Calculations on CsTbCdSe3 (Cmcm) with vdW-DF-cx yield a formation energy of -1.39 eV per atom.